First-principles data

According to r2SCAN with HSE06 band edges, a Nd_Zn center in monoclinic ZnZrNb2O8 [P2] (in the growth that favours it most) (remark: further charges may be stable) has an E_form (EF at midgap) of -0.48 eV. According to r2SCAN+rVV10 with HSE06 band edges, a V_Si center in monoclinic Ag2CdSiTeSe3 [Cm] (in the growth that favours it most) has an E_form (EF at midgap) of 1.84 eV. According to r²SCAN, orthorhombic lithium sulfocyanate(011) surface [Pnma] (outermost layer S, subsurface Li, from the bulk band edges) has an electron affinity (EA) of 2.11 eV. According to r2SCAN with HSE06 band edges, a V_Si center in monoclinic Ca5Si2N6 [C2/m] (site 4i at 0.33 0 0.43) has a PL FWHM (300 K, electron capture, initial charge -3) of 0.46 eV.